Simulation summary

SevenNet-l3i5 (machine-learned potential) run on Ni1 O3 Zn2 (Cm, No. 8) (remark: not the ground state) finished: incompressibility = 107 GPa
PBE run on C5 Hf1 Ti3 W1 (R3m, No. 160), -1% isotropic strain within the (0001) plane finished: computed band-gap energy = 0.0 eV